crystal & system & functional & height above the adsorbate-free surface's top heavy atom [Å] \\
\hline
bare Cu(111) & N atom (bonded to 2 C and Zr; N-C 1.45 Å, N-Zr 2.08 Å) of intact adsorbed Zr(NMe2)4, coverage 0.67 per nm² & r2SCAN+rVV10 & 4.9 \\